Simulation summary

## bcc Mo Σ3(111)[1$\bar{1}$0] STGB (interstitial B at the boundary), one B per 0.17 nm² of grain boundary, 0 K tensile test along the boundary normal without Poisson contraction, 30-site bicrystal, smallest width 4.5 Å, boundary separation 14 Å, strain referenced to the pristine bicrystal length, tensile positive
RPBE results
remark: not fully relaxed
normal component of stress at 17.25% extension: 19.4 GPa

## perfect crystal of fcc Ir, minimal cell that admits no slip, under tension along the (111) plane normal at 0 K, no transverse strain or shear, positive stress means tension
RPBE results
normal component of stress at 18% extension: 47.1 GPa
normal component of stress at 18.75% extension: 46.9 GPa
normal component of stress at 19.5% extension: 46.7 GPa
normal component of stress at 21% extension: 46.0 GPa
normal component of stress at 24% extension: 43.9 GPa
normal component of stress at 27% extension: 41.0 GPa

## Zr substituting for Ni at the Σ9 (221)[1-10] symmetric tilt grain boundary in CsCl-type NiAl, one Zr per 0.25 nm² of grain boundary, 0 K tensile test along the boundary normal without Poisson contraction, 56-site bicrystal, smallest width 4.0 Å, boundary separation 14 Å, strain referenced to the pristine bicrystal length, tensile positive
RPBE results
remark: a lower structure of the boundary may exist
normal component of stress at 0% extension: -7.7 GPa
normal component of stress at 3% extension: -0.6 GPa
normal component of stress at 6% extension: 5.0 GPa
normal component of stress at 9% extension: 9.0 GPa

## Ga in place of Al at a Σ5 symmetric tilt grain boundary in FCC Al (boundary plane (210), tilt axis [001]), one Ga per 0.18 nm² of grain boundary, 0 K tensile test along the boundary normal without Poisson contraction, 32-site bicrystal, smallest width 4.0 Å, boundary separation 15 Å, strain referenced to the pristine bicrystal length, tensile positive
DFT-PBEsol results
remark: not fully relaxed
normal component of stress at 15.75% extension: 6.1 GPa
normal component of stress at 18% extension: 6.0 GPa

## interstitial P at the Σ7 (321)[-111] symmetric tilt grain boundary in bcc W, one P per 0.38 nm² of grain boundary, 0 K tensile test along the boundary normal without Poisson contraction, 60-site bicrystal, smallest width 5.5 Å, boundary separation 13 Å, strain referenced to the pristine bicrystal length, tensile positive
DFT-PBEsol results
normal component of stress at 0% extension: -10.5 GPa
normal component of stress at 3% extension: 3.2 GPa
normal component of stress at 6% extension: 14.5 GPa
normal component of stress at 9% extension: 23.6 GPa
normal component of stress at 12% extension: 30.0 GPa
normal component of stress at 15% extension: 31.2 GPa

## a perfect crystal of CsCl-type IrAl, pulled normal to (111) at 0 K with the lateral lattice held and no shear, in its smallest cell, which allows no slip, tension positive
DFT-r2SCAN results
normal component of stress at 0% extension: 0.1 GPa
normal component of stress at 3% extension: 11.5 GPa
normal component of stress at 6% extension: 19.7 GPa
normal component of stress at 9% extension: 25.5 GPa
normal component of stress at 12% extension: 29.7 GPa
normal component of stress at 15% extension: 32.8 GPa

## a perfect crystal of fcc Cu, pulled normal to (111) at 0 K with the lateral lattice held and no shear, in its smallest cell, which allows no slip, tension positive
DFT-PBEsol results
normal component of stress at 18% extension: 25.1 GPa
normal component of stress at 21% extension: 25.9 GPa
normal component of stress at 24% extension: 25.9 GPa
normal component of stress at 24.75% extension: 25.8 GPa
normal component of stress at 25.5% extension: 25.7 GPa
normal component of stress at 27% extension: 25.3 GPa

## (10-12)[1-210] symmetric tilt grain boundary in hcp Ru, uniaxial strain along the GB normal at 0 K with no lateral strain, 32-site bicrystal supercell, shortest dimension 2.7 Å, 13 Å between GBs, E$_{cut}$ = 450 eV, zero strain at the clean bicrystal length, positive in tension
DFT-PBEsol results
normal component of stress at 15.75% extension: 40.6 GPa

## a perfect crystal of C11b WSi2, pulled normal to (101) at 0 K with the lateral lattice held and no shear, in its smallest cell, which allows no slip, tension positive
DFT-PBEsol results
normal component of stress at 0% extension: 0.4 GPa
normal component of stress at 3% extension: 13.1 GPa
normal component of stress at 6% extension: 23.1 GPa
normal component of stress at 9% extension: 30.7 GPa
normal component of stress at 12% extension: 36.1 GPa
normal component of stress at 15% extension: 40.0 GPa